Relaxed structures from a DFT study of iPrOH adsorbed on Ge(100)-(2×1), with one OH and one H on each dimer, and every OH on the same side of the row

They can include metastable forms and reference structures, such as a clean host or a free molecule. Learned potentials proposed many of the starting structures, and made any amorphous part.

A slab (C3Ge56H32O5), relaxed in r2SCAN+rVV10 with the first 32 atoms held:
96
Lattice="11.3135 0 0 0 11.3135 0 0 0 32" pbc="T T F"
H 3.679 0.85 5.012
H 9.329 0.845 5
H 4.81 1.982 5.005
H 10.466 1.981 5.005
H 0.845 3.673 5
H 6.507 3.678 5.011
H 1.98 4.81 5.005
H 7.639 4.811 5.005
H 3.673 6.502 5
H 9.335 6.507 5.012
H 4.809 7.638 5.005
H 10.467 7.639 5.005
H 0.85 9.335 5.012
H 6.502 9.33 5
H 1.982 10.467 5.005
H 7.637 10.466 5.005
Ge 2.828 0 5.94
Ge 8.485 0 5.94
Ge 0 2.828 5.94
Ge 5.657 2.828 5.94
Ge 2.828 5.657 5.94
Ge 8.485 5.657 5.94
Ge 0 8.485 5.94
Ge 5.657 8.485 5.94
Ge 1.414 1.414 7.354
Ge 7.071 1.414 7.354
Ge 4.243 4.243 7.354
Ge 9.899 4.243 7.354
Ge 1.414 7.071 7.354
Ge 7.071 7.071 7.354
Ge 4.243 9.899 7.354
Ge 9.899 9.899 7.354
Ge 11.294 0.022 8.761
Ge 2.805 2.848 8.76
Ge 8.512 2.814 8.759
Ge 0.012 5.633 8.76
Ge 5.637 5.68 8.761
Ge 2.853 8.472 8.76
Ge 8.463 8.504 8.761
Ge 5.672 11.285 8.759
Ge 4.232 1.401 10.089
Ge 7.087 4.258 10.09
Ge 9.89 7.064 10.096
Ge 1.426 9.911 10.095
Ge 9.904 1.419 10.25
Ge 1.403 4.235 10.248
Ge 4.247 7.078 10.249
Ge 7.064 9.891 10.251
Ge 5.691 2.798 11.414
Ge 0.029 8.461 11.431
Ge 2.819 0.015 11.497
Ge 8.474 5.674 11.498
Ge 11.309 2.829 11.727
Ge 2.819 5.662 11.68
Ge 5.654 8.483 11.729
Ge 8.488 11.308 11.685
Ge 4.327 4.153 12.902
Ge 9.986 9.807 12.934
Ge 7.012 1.476 12.999
Ge 9.825 4.324 13.028
Ge 1.346 7.133 13.013
Ge 4.163 9.97 13.027
Ge 1.468 1.353 13.078
Ge 7.136 7.02 13.083
Ge 3.42 2.328 14.227
Ge 6.165 5.07 14.214
Ge 5.156 0.514 14.267
Ge 7.971 3.328 14.273
Ge 10.803 6.177 14.287
Ge 9.063 7.995 14.276
Ge 2.305 8.992 14.279
Ge 0.5 10.744 14.258
H 5.524 0.185 15.722
H 8.306 2.964 15.727
H 11.191 5.81 15.728
H 2.663 8.616 15.725
O 3.229 3.089 15.861
O 5.575 5.454 15.889
O 8.825 8.701 15.892
O 11.291 11.167 15.922
H 4.892 4.823 16.158
H 10.594 10.56 16.208
H 5.371 8.875 16.293
H 8.111 8.236 16.398
H 2.776 2.517 16.489
H 6.329 6.778 16.802
O 6.735 7.586 17.174
C 5.703 8.578 17.302
H 7.166 10.161 17.426
H 4.105 7.143 17.549
C 6.321 9.772 17.997
C 4.523 8.009 18.066
H 5.585 10.569 18.111
H 3.733 8.756 18.165
H 6.675 9.481 18.988
H 4.839 7.701 19.065

A slab (C3Ge56H32O5), relaxed in r2SCAN+rVV10 with the first 32 atoms held:
96
Lattice="11.3135 0 0 0 11.3135 0 0 0 32" pbc="T T F"
H 3.679 0.85 5.012
H 9.329 0.845 5
H 4.81 1.982 5.005
H 10.466 1.981 5.005
H 0.845 3.673 5
H 6.507 3.678 5.011
H 1.98 4.81 5.005
H 7.639 4.811 5.005
H 3.673 6.502 5
H 9.335 6.507 5.012
H 4.809 7.638 5.005
H 10.467 7.639 5.005
H 0.85 9.335 5.012
H 6.502 9.33 5
H 1.982 10.467 5.005
H 7.637 10.466 5.005
Ge 2.828 0 5.94
Ge 8.485 0 5.94
Ge 0 2.828 5.94
Ge 5.657 2.828 5.94
Ge 2.828 5.657 5.94
Ge 8.485 5.657 5.94
Ge 0 8.485 5.94
Ge 5.657 8.485 5.94
Ge 1.414 1.414 7.354
Ge 7.071 1.414 7.354
Ge 4.243 4.243 7.354
Ge 9.899 4.243 7.354
Ge 1.414 7.071 7.354
Ge 7.071 7.071 7.354
Ge 4.243 9.899 7.354
Ge 9.899 9.899 7.354
Ge 11.289 0.02 8.761
Ge 8.498 2.804 8.76
Ge 2.809 2.851 8.76
Ge 0.025 5.644 8.76
Ge 5.634 5.676 8.761
Ge 2.843 8.458 8.759
Ge 8.466 8.508 8.761
Ge 5.684 11.299 8.759
Ge 4.258 1.429 10.09
Ge 7.063 4.235 10.094
Ge 9.911 7.085 10.094
Ge 1.403 9.888 10.089
Ge 9.888 1.407 10.249
Ge 1.419 4.25 10.248
Ge 4.234 7.063 10.25
Ge 7.076 9.905 10.251
Ge 8.512 5.636 11.428
Ge 2.86 11.285 11.417
Ge 5.648 2.843 11.495
Ge 11.303 8.501 11.497
Ge 8.481 0.001 11.73
Ge 11.305 2.834 11.679
Ge 2.826 5.655 11.727
Ge 5.657 8.481 11.684
Ge 1.497 1.326 12.909
Ge 7.157 6.983 12.933
Ge 6.995 1.495 13.031
Ge 9.833 4.31 13.007
Ge 1.333 7.143 13.026
Ge 4.179 9.961 12.999
Ge 4.313 4.192 13.075
Ge 9.955 9.838 13.079
Ge 3.333 2.254 14.216
Ge 0.593 10.81 14.232
Ge 5.137 0.5 14.273
Ge 7.98 3.351 14.281
Ge 6.234 5.173 14.273
Ge 10.791 6.164 14.282
Ge 8.985 7.916 14.26
Ge 2.329 8.994 14.273
H 5.474 0.116 15.723
H 8.393 2.98 15.714
H 11.152 5.784 15.726
H 2.699 8.656 15.725
O 0.392 0.256 15.865
O 2.748 2.666 15.886
O 5.971 5.896 15.88
O 8.449 8.338 15.919
H 2.035 2.066 16.149
H 7.734 7.745 16.191
H 5.482 5.265 16.462
H 11.284 10.98 16.5
H 6.019 2.482 16.663
H 3.935 3.554 16.916
O 4.725 3.96 17.324
C 5.661 2.91 17.615
H 7.271 4.341 17.744
H 4.147 1.391 17.883
C 6.828 3.542 18.34
C 4.995 1.814 18.424
H 7.598 2.797 18.545
H 5.701 1.007 18.63
H 6.49 3.966 19.288
H 4.637 2.216 19.374

A slab (C3Ge56H32O5), relaxed in r2SCAN+rVV10 with the first 32 atoms held:
96
Lattice="11.3135 0 0 0 11.3135 0 0 0 32" pbc="T T F"
H 3.679 0.85 5.012
H 9.329 0.845 5
H 4.81 1.982 5.005
H 10.466 1.981 5.005
H 0.845 3.673 5
H 6.507 3.678 5.011
H 1.98 4.81 5.005
H 7.639 4.811 5.005
H 3.673 6.502 5
H 9.335 6.507 5.012
H 4.809 7.638 5.005
H 10.467 7.639 5.005
H 0.85 9.335 5.012
H 6.502 9.33 5
H 1.982 10.467 5.005
H 7.637 10.466 5.005
Ge 2.828 0 5.94
Ge 8.485 0 5.94
Ge 0 2.828 5.94
Ge 5.657 2.828 5.94
Ge 2.828 5.657 5.94
Ge 8.485 5.657 5.94
Ge 0 8.485 5.94
Ge 5.657 8.485 5.94
Ge 1.414 1.414 7.354
Ge 7.071 1.414 7.354
Ge 4.243 4.243 7.354
Ge 9.899 4.243 7.354
Ge 1.414 7.071 7.354
Ge 7.071 7.071 7.354
Ge 4.243 9.899 7.354
Ge 9.899 9.899 7.354
Ge 11.289 0.019 8.761
Ge 8.499 2.801 8.76
Ge 2.811 2.85 8.761
Ge 0.026 5.643 8.759
Ge 5.635 5.676 8.76
Ge 2.84 8.462 8.759
Ge 8.465 8.51 8.76
Ge 5.682 11.302 8.761
Ge 4.256 1.428 10.097
Ge 7.06 4.23 10.091
Ge 9.915 7.089 10.089
Ge 1.403 9.893 10.093
Ge 1.418 4.245 10.247
Ge 4.234 7.066 10.245
Ge 7.079 9.912 10.249
Ge 9.887 1.404 10.252
Ge 8.517 5.633 11.413
Ge 2.853 11.293 11.428
Ge 5.651 2.841 11.504
Ge 11.301 8.505 11.498
Ge 11.311 2.822 11.681
Ge 2.825 5.657 11.718
Ge 5.651 8.495 11.675
Ge 8.483 11.312 11.74
Ge 1.496 1.326 12.933
Ge 7.156 6.991 12.905
Ge 6.992 1.488 13.048
Ge 9.837 4.307 12.992
Ge 1.344 7.148 13.017
Ge 4.176 9.966 13.003
Ge 4.295 4.187 13.072
Ge 9.97 9.848 13.093
Ge 6.24 5.168 14.222
Ge 9.004 7.89 14.218
Ge 5.117 0.512 14.279
Ge 3.322 2.269 14.252
Ge 7.979 3.363 14.269
Ge 10.809 6.15 14.263
Ge 2.33 8.993 14.275
Ge 0.6 10.813 14.273
H 5.434 0.131 15.732
H 8.351 3.081 15.731
H 11.143 5.789 15.718
H 2.715 8.631 15.717
O 0.392 0.18 15.906
O 2.8 2.694 15.915
O 6.049 5.921 15.859
O 8.449 8.238 15.914
H 9.05 0.775 16.149
H 2.121 2.071 16.21
H 7.767 7.603 16.178
H 7.847 10.779 16.157
H 5.587 5.348 16.481
H 11.178 10.881 16.476
C 8.347 0.218 16.772
H 9.558 9.245 16.932
H 7.591 0.912 17.148
O 10.062 9.936 17.403
C 9.094 10.87 17.917
H 10.554 1.116 18.166
H 8.385 10.311 18.542
C 9.842 0.554 18.774
H 9.145 1.26 19.229
H 10.388 0.045 19.569

A slab (C3Ge56H32O5), relaxed in r2SCAN+rVV10 with the first 32 atoms held:
96
Lattice="11.3135 0 0 0 11.3135 0 0 0 32" pbc="T T F"
H 3.679 0.85 5.012
H 9.329 0.845 5
H 4.81 1.982 5.005
H 10.466 1.981 5.005
H 0.845 3.673 5
H 6.507 3.678 5.011
H 1.98 4.81 5.005
H 7.639 4.811 5.005
H 3.673 6.502 5
H 9.335 6.507 5.012
H 4.809 7.638 5.005
H 10.467 7.639 5.005
H 0.85 9.335 5.012
H 6.502 9.33 5
H 1.982 10.467 5.005
H 7.637 10.466 5.005
Ge 2.828 0 5.94
Ge 8.485 0 5.94
Ge 0 2.828 5.94
Ge 5.657 2.828 5.94
Ge 2.828 5.657 5.94
Ge 8.485 5.657 5.94
Ge 0 8.485 5.94
Ge 5.657 8.485 5.94
Ge 1.414 1.414 7.354
Ge 7.071 1.414 7.354
Ge 4.243 4.243 7.354
Ge 9.899 4.243 7.354
Ge 1.414 7.071 7.354
Ge 7.071 7.071 7.354
Ge 4.243 9.899 7.354
Ge 9.899 9.899 7.354
Ge 11.291 0.02 8.762
Ge 8.502 2.802 8.759
Ge 2.81 2.85 8.762
Ge 0.027 5.639 8.757
Ge 5.634 5.676 8.761
Ge 2.842 8.463 8.759
Ge 8.464 8.509 8.76
Ge 5.679 11.301 8.761
Ge 4.251 1.425 10.099
Ge 7.063 4.23 10.089
Ge 9.914 7.082 10.084
Ge 1.409 9.896 10.095
Ge 4.232 7.066 10.247
Ge 7.076 9.91 10.248
Ge 9.894 1.411 10.253
Ge 1.417 4.245 10.25
Ge 8.515 5.633 11.418
Ge 2.846 11.3 11.444
Ge 5.658 2.833 11.494
Ge 11.307 8.494 11.482
Ge 8.485 0.002 11.726
Ge 0.003 2.825 11.695
Ge 2.822 5.658 11.722
Ge 5.647 8.494 11.678
Ge 7.153 6.989 12.91
Ge 1.49 1.325 12.968
Ge 7.001 1.483 13.041
Ge 9.836 4.313 13.002
Ge 1.338 7.152 13.023
Ge 4.174 9.965 13.009
Ge 4.303 4.181 13.054
Ge 9.971 9.843 13.051
Ge 6.236 5.16 14.221
Ge 8.995 7.918 14.209
Ge 5.136 0.505 14.281
Ge 3.345 2.272 14.255
Ge 7.98 3.353 14.27
Ge 10.794 6.167 14.277
Ge 2.323 9.002 14.283
Ge 0.565 10.791 14.279
H 5.478 0.122 15.731
H 8.345 3.046 15.73
H 11.134 5.802 15.73
H 2.705 8.633 15.724
O 0.25 0.023 15.944
O 2.877 2.755 15.923
O 5.997 5.902 15.856
O 8.413 8.371 15.873
H 7.689 7.788 16.142
H 10.6 11.25 16.131
H 8.569 10.139 16.173
O 8.857 11.073 16.208
H 2.2 2.158 16.266
H 5.5 5.329 16.451
H 7.427 1.067 16.889
C 8.208 0.419 17.311
H 9.732 1.946 17.306
H 6.819 10.124 17.706
C 9.238 1.28 18.015
C 7.564 10.72 18.237
H 10.002 0.655 18.483
H 8.32 10.046 18.647
H 8.764 1.891 18.786
H 7.065 11.225 19.065

A slab (C3Ge56H32O5), relaxed in r2SCAN+rVV10 with the first 32 atoms held:
96
Lattice="11.3135 0 0 0 11.3135 0 0 0 32" pbc="T T F"
H 3.679 0.85 5.012
H 9.329 0.845 5
H 4.81 1.982 5.005
H 10.466 1.981 5.005
H 0.845 3.673 5
H 6.507 3.678 5.011
H 1.98 4.81 5.005
H 7.639 4.811 5.005
H 3.673 6.502 5
H 9.335 6.507 5.012
H 4.809 7.638 5.005
H 10.467 7.639 5.005
H 0.85 9.335 5.012
H 6.502 9.33 5
H 1.982 10.467 5.005
H 7.637 10.466 5.005
Ge 2.828 0 5.94
Ge 8.485 0 5.94
Ge 0 2.828 5.94
Ge 5.657 2.828 5.94
Ge 2.828 5.657 5.94
Ge 8.485 5.657 5.94
Ge 0 8.485 5.94
Ge 5.657 8.485 5.94
Ge 1.414 1.414 7.354
Ge 7.071 1.414 7.354
Ge 4.243 4.243 7.354
Ge 9.899 4.243 7.354
Ge 1.414 7.071 7.354
Ge 7.071 7.071 7.354
Ge 4.243 9.899 7.354
Ge 9.899 9.899 7.354
Ge 11.29 0.02 8.76
Ge 8.495 2.806 8.761
Ge 2.809 2.851 8.761
Ge 0.028 5.643 8.759
Ge 5.634 5.677 8.762
Ge 2.843 8.458 8.76
Ge 8.465 8.508 8.761
Ge 5.681 11.3 8.758
Ge 4.258 1.429 10.092
Ge 7.055 4.233 10.097
Ge 9.912 7.082 10.089
Ge 1.406 9.891 10.09
Ge 9.89 1.411 10.246
Ge 7.073 9.907 10.247
Ge 1.423 4.252 10.251
Ge 4.233 7.062 10.252
Ge 8.512 5.635 11.422
Ge 2.859 11.289 11.422
Ge 5.634 2.849 11.505
Ge 11.305 8.499 11.491
Ge 8.476 0.008 11.72
Ge 11.31 2.833 11.679
Ge 2.833 5.652 11.738
Ge 5.657 8.483 11.682
Ge 1.51 1.341 12.916
Ge 7.152 6.978 12.925
Ge 6.992 1.498 13.026
Ge 9.835 4.309 13.001
Ge 1.334 7.141 13.026
Ge 4.191 9.972 13.003
Ge 4.301 4.186 13.105
Ge 9.947 9.84 13.059
Ge 8.981 7.921 14.24
Ge 2.312 9.02 14.248
Ge 0.569 10.828 14.214
Ge 5.141 0.512 14.284
Ge 3.326 2.254 14.273
Ge 7.989 3.346 14.281
Ge 6.249 5.146 14.265
Ge 10.781 6.172 14.268
H 5.498 0.122 15.726
H 8.371 2.988 15.725
H 11.121 5.805 15.718
H 2.664 8.705 15.723
O 0.351 0.237 15.861
O 2.737 2.568 15.942
O 6.007 5.757 15.928
O 8.469 8.349 15.909
H 2.031 1.938 16.148
H 5.043 5.907 16.056
O 3.311 5.904 16.236
H 2.892 6.773 16.186
H 7.78 7.736 16.201
H 11.165 10.98 16.454
H 1.283 4.463 17.161
H 3.702 4.461 17.575
C 3.16 5.409 17.591
C 1.701 5.149 17.895
H 1.131 6.083 17.878
H 4.856 6.538 18.319
C 3.807 6.373 18.569
H 3.287 7.337 18.552
H 1.592 4.709 18.889
H 3.752 5.984 19.586
